First-principles data

PBEsol+D3 run on Al4AsP3 [P-43m] finished: m_e* = 0.29 m_e
GGA-PBEsol run on ScIn3O6 [R32, No. 155] finished: m_e* = 0.26 m_e
non-SCC DFTB+LJ (tight binding) run on BN [P-6m2, No. 187] (remark: doubtful) finished: m_e* = 0.79 m_e
TPSS run on Al3In3WO12 [R3, No. 146] finished: m_e* = 0.35 m_e
GGA-PBEsol run on Hf4Sn2SiGeO16 [Pmmm, No. 47] finished: m_e* = 0.34 m_e
DFT-LDA run on 3R-WS2 [R3m], sheet, 2 layers finished: m_e* = 0.31 m_e
optB86b-vdW run on InAl4GaN6 [Cm] finished: m_e* = 0.27 m_e
LDA (VWN) run on 2H-MoTe2 [P63/mmc, No. 194], isolated sheet, N = 3 layers finished: m_e* = 0.52 m_e
DFT-LDA run on W2SSe2Te [Cm, No. 8], isolated sheet, 1L finished: m_e* = 0.45 m_e
GGA-PBEsol run on CsRbSnF6 [P3m1, No. 156] finished: m_e* = 0.65 m_e
WC run on Bi2LaFeO6 [R3] (remark: doubtful) finished: m_e* = 4.09 m_e
r2SCAN+rVV10 run on akimotoite (MgSiO3) [R-3, No. 148] finished: m_e* = 0.40 m_e
GGA-PBEsol run on Y2ScInF12 [I-42m] finished: m_e* = 0.96 m_e
PBE+D3(BJ) run on Hf2ZrS6 [C2/m, No. 12], isolated sheet, 1L (remark: doubtful) finished: m_e* = 0.45 m_e
PBE+D3(BJ) run on Sb8S6TeSe5 [Pm, No. 6] finished: m_e* = 0.29 m_e
PBE+D3(BJ) run on BaSr2Sn3O9 [P-3m1, No. 164] finished: m_e* = 0.13 m_e